First-principles data

crystal & theory & remark & result \\
\hline
I-42d CuInS2(110) on P31c Si3N4(10-10) & r²SCAN+rVV10 with HSE06 band edges & - & valence band offset ΔEv (positive if lower in Si3N4) 1.68 eV; conduction band offset ΔEc (positive if lower in Si3N4) -3.27 eV \\
copper gallium telluride (103) on silver indium selenide (103), coincidence cell 2 & HSE06 hybrid DFT & not checked against measurements & valence band offset ΔEv (positive if lower in AgInSe2) 0.79 eV; conduction band offset ΔEc (positive if lower in AgInSe2) 1.11 eV \\
copper tantalum selenide (110) on tungsten disulfide (0001) & r²SCAN+rVV10 with HSE06 band edges & - & valence band offset ΔEv (positive if lower in WS2) 0.54 eV; conduction band offset ΔEc (positive if lower in WS2) 1.43 eV \\
scandium oxysulfide (0001) on cubic zirconia(111) & r²SCAN+rVV10 with HSE06 band edges & - & valence band offset ΔEv (positive if lower in ZrO2) 1.21 eV; conduction band offset ΔEc (positive if lower in ZrO2) -0.54 eV \\
P42/mnm MgF2(100) on Cmcm La3TaO7(001) & r²SCAN+rVV10 with HSE06 band edges & - & valence band offset ΔEv (positive if lower in La3TaO7) -3.38 eV; conduction band offset ΔEc (positive if lower in La3TaO7) 1.32 eV \\
lithium orthoniobate (110) on InGaP2(100) [zincblende (110)] & r²SCAN+rVV10 with HSE06 band edges & - & valence band offset ΔEv (positive if lower in InGaP2) -2.55 eV; conduction band offset ΔEc (positive if lower in InGaP2) 1.15 eV \\
Pna21 MgSiN2(010) on P63mc CdSe(11-20) & r²SCAN+rVV10 with HSE06 band edges & - & valence band offset ΔEv (positive if lower in CdSe) -1.42 eV; conduction band offset ΔEc (positive if lower in CdSe) 2.72 eV \\
boron subphosphide (01-12) on magnesium heptaboride (001) & r²SCAN+rVV10 with HSE06 band edges & - & valence band offset ΔEv (positive if lower in MgB7) -1.04 eV; conduction band offset ΔEc (positive if lower in MgB7) 0.01 eV \\
AlInAs2(100) [zincblende (110)] on SrCuAs(10-12) & r²SCAN+rVV10 with HSE06 band edges & - & valence band offset ΔEv (positive if lower in SrCuAs) -0.80 eV; conduction band offset ΔEc (positive if lower in SrCuAs) 0.07 eV \\
RbYS2(10-14) on aluminum fluoride (11-20) & r²SCAN+rVV10 with HSE06 band edges & - & valence band offset ΔEv (positive if lower in AlF3) 7.07 eV; conduction band offset ΔEc (positive if lower in AlF3) -0.46 eV \\
tetraindium tritelluride (010) on potassium azide (001) & r²SCAN+rVV10 with HSE06 band edges & - & valence band offset ΔEv (positive if lower in KN3) 2.36 eV; conduction band offset ΔEc (positive if lower in KN3) -2.70 eV \\
copper(I) bromide (100) on zinc germanium arsenide (100), coincidence cell 2 & r²SCAN+rVV10 with HSE06 band edges & not checked against measurements & valence band offset ΔEv (positive if lower in ZnGeAs2) -0.37 eV; conduction band offset ΔEc (positive if lower in ZnGeAs2) 0.80 eV \\
silver aluminate (10-10) on CdZnTe2(112) [zincblende (110)] & r²SCAN+rVV10 with HSE06 band edges & - & valence band offset ΔEv (positive if lower in CdZnTe2) -1.51 eV; conduction band offset ΔEc (positive if lower in CdZnTe2) -0.16 eV \\
silicon carbide (110) [F-43m] on titanium disulfide (0001) & r²SCAN+rVV10 with HSE06 band edges & - & valence band offset ΔEv (positive if lower in TiS2) -0.48 eV; conduction band offset ΔEc (positive if lower in TiS2) 1.13 eV \\
Cu2CdGeTe4(110) on strontium chloride (110) & r²SCAN+rVV10 with HSE06 band edges & - & valence band offset ΔEv (positive if lower in SrCl2) 3.20 eV; conduction band offset ΔEc (positive if lower in SrCl2) -2.92 eV \\
lead(II) oxide (100) on cubic cadmium selenide (110) & r²SCAN+rVV10 with HSE06 band edges & - & valence band offset ΔEv (positive if lower in CdSe) 0.49 eV; conduction band offset ΔEc (positive if lower in CdSe) 2.00 eV \\
silver thiophosphate (010) on thulium oxysulfide (0001) & r²SCAN+rVV10 with HSE06 band edges & 4f levels left out & valence band offset ΔEv (positive if lower in Tm2O2S) 0.49 eV; conduction band offset ΔEc (positive if lower in Tm2O2S) -1.35 eV \\
I-42d ZnSnP2(110) on I-42d CuAlSe2(110) & HSE06 hybrid DFT & not checked against measurements & valence band offset ΔEv (positive if lower in CuAlSe2) 0.27 eV; conduction band offset ΔEc (positive if lower in CuAlSe2) -0.32 eV \\
Pbcn CaB2O4(001) on Fm-3m SrCl2(110) & r²SCAN+rVV10 with HSE06 band edges & - & valence band offset ΔEv (positive if lower in SrCl2) 0.17 eV; conduction band offset ΔEc (positive if lower in SrCl2) 0.74 eV \\
Pnma Sb2Se3(100) on P-3m1 CaZn2P2(10-11) & r²SCAN+rVV10 with HSE06 band edges & - & valence band offset ΔEv (positive if lower in CaZn2P2) -1.21 eV; conduction band offset ΔEc (positive if lower in CaZn2P2) -1.37 eV \\
Si3Ge(112) [diamond structure (110)] on CsAgO(110) & r²SCAN+rVV10 with HSE06 band edges & - & valence band offset ΔEv (positive if lower in CsAgO) 1.32 eV; conduction band offset ΔEc (positive if lower in CsAgO) -0.58 eV \\
P-4m2 CdZnTe2(001) [zincblende (100)] on F-43m GaSb(100), fit 2 & r²SCAN+rVV10 with dielectric-dependent hybrid r²SCAN band edges & not checked against measurements & valence band offset ΔEv (positive if lower in GaSb) -0.67 eV; conduction band offset ΔEc (positive if lower in GaSb) 0.57 eV \\
Cu2CdSiS4(010) on Cu2MgSiS4(010) & r²SCAN+rVV10 with HSE06 band edges & - & valence band offset ΔEv (positive if lower in Cu2MgSiS4) 0.04 eV; conduction band offset ΔEc (positive if lower in Cu2MgSiS4) -0.71 eV \\
aluminum arsenide (110) on barium zincate (01-12) & r²SCAN+rVV10 with HSE06 band edges & - & valence band offset ΔEv (positive if lower in BaZnO2) 1.50 eV; conduction band offset ΔEc (positive if lower in BaZnO2) -0.51 eV \\
cubic lead titanate (100) on Bi2GeO5(100) & r²SCAN+rVV10 with HSE06 band edges & - & valence band offset ΔEv (positive if lower in Bi2GeO5) 1.32 eV \\
rubidium sulfide (110) on Sr3P4(010) & r²SCAN+rVV10 with HSE06 band edges & - & valence band offset ΔEv (positive if lower in Sr3P4) -1.20 eV; conduction band offset ΔEc (positive if lower in Sr3P4) 0.26 eV \\
CsS(011) on lithium orthotantalate (20-1) & r²SCAN+rVV10 with HSE06 band edges & - & valence band offset ΔEv (positive if lower in Li3TaO4) 4.02 eV; conduction band offset ΔEc (positive if lower in Li3TaO4) 0.56 eV \\
Pm-3m SrTiO3(110) on Pnma Sb2S3(100) & r²SCAN+rVV10 with HSE06 band edges & - & valence band offset ΔEv (positive if lower in Sb2S3) -1.16 eV; conduction band offset ΔEc (positive if lower in Sb2S3) 0.39 eV \\
Ga2AsP(001) [zincblende (100)] on beryllium telluride (100), coincidence cell 2 & r²SCAN+rVV10 & not checked against measurements & valence band offset ΔEv (positive if lower in BeTe) -0.30 eV; conduction band offset ΔEc (positive if lower in BeTe) -0.94 eV \\
SrN2O6(100) on samarium oxysulfide (01-11) & r²SCAN+rVV10 with HSE06 band edges & 4f levels left out & valence band offset ΔEv (positive if lower in Sm2O2S) -3.16 eV; conduction band offset ΔEc (positive if lower in Sm2O2S) -1.31 eV \\
Ga2AsP(100) [zincblende (110)] on zinc silicon arsenide (110) & r²SCAN+rVV10 with dielectric-dependent hybrid r²SCAN band edges & not checked against measurements & valence band offset ΔEv (positive if lower in ZnSiAs2) -0.06 eV; conduction band offset ΔEc (positive if lower in ZnSiAs2) 0.01 eV \\
magnesium germanium arsenide (100) on AlGaAs2(001) [zincblende (100)], coincidence cell 3 & HSE06 hybrid DFT & not checked against measurements & valence band offset ΔEv (positive if lower in AlGaAs2) -0.08 eV; conduction band offset ΔEc (positive if lower in AlGaAs2) -0.32 eV \\